## TaWMo [Fmm2], +3% biaxial strain in the (001) plane
PBE results
a-axis length: 3.308 Å
cell parameter along the b axis: 4.726 Å
unit-cell parameter c: 13.19 Å
ρ: 14.85 g/cc
mean nearest-neighbour (NN) spacing: 2.720 Å
minimum first-shell distance around W: 2.694 Å

## NbSi5C3Ge3 [P3m1, #156]
rev-vdW-DF2 results
a-axis length: 3.016 Å
unit-cell parameter c: 22.52 Å
ρ: 4.563 g/cc
mean nearest-neighbour (NN) spacing: 2.166 Å